First-principles data

Calculations on the (0001) face of RhLiTe2 (P-3m1, #164) with r²SCAN yield an adsorption energy of intact H2O (r²SCAN) of -0.74 eV.

Calculations on the (110) face of In2AsSe (P4/mmm, #123) with r²SCAN yield an adsorption energy of intact H2O (r²SCAN) of -0.33 eV.

Calculations on the (001) face of TaTi2Si2 (P4/mbm, #127) with r²SCAN yield an adsorption energy of intact H2O (r²SCAN) of -1.03 eV.

With r²SCAN, we obtain for the (10-14) surface of TaNbC2 (R-3m) an adsorption energy of intact H2O (r²SCAN) of -0.61 eV.

Calculations on the (100) surface of NbIr (Pmma) with r²SCAN yield an adsorption energy of intact H2O (r²SCAN) of -0.97 eV.

Calculations on the (100) face of Hf3MgN4 (Pm-3m, #221) with r²SCAN yield an adsorption energy of intact H2O (r²SCAN) of -0.78 eV.

With r²SCAN, we obtain for the (114) face of Pd7Co (I4/mmm, #139) an adsorption energy of intact H2O (r²SCAN) of -0.56 eV.

Calculations on the (010) surface of HfNbB3 (Cmcm) with r²SCAN yield an adsorption energy of intact H2O (r²SCAN) of -1.12 eV.

Calculations on the (041) surface of Rh5Ge3 (Pbam) with r²SCAN yield an adsorption energy of intact H2O (r²SCAN) of -0.62 eV.

Calculations on the (110) surface of Fe2Co2Al (I4/mmm) with r²SCAN yield an adsorption energy of intact H2O (r²SCAN) of -0.45 eV.

Calculations on the (112) surface of NpRuGa2 (Cmcm) with r²SCAN yield an adsorption energy of intact H2O (r²SCAN) of -0.91 eV.

With r²SCAN, we obtain for the (211) face of delta-InNi (Pm-3m, #221) an adsorption energy of intact H2O (r²SCAN) of -0.30 eV.